Computed values

crystal	symmetry	functional	energy separation between the two highest valence bands [eV]
Al2Te3	Cc	r2SCAN+rVV10	0.13
CaNb2O6	C2/m	r2SCAN meta-GGA	0.07
Rb4Al2S5	Pna21	r2SCAN+rVV10	0.00
CdSO4	Cmcm	r2SCAN meta-GGA	0.05